Calculated properties

r2SCAN gives BaPbUO6 in P4/nmm, #129 a volume of 17.0 Å³ per atom.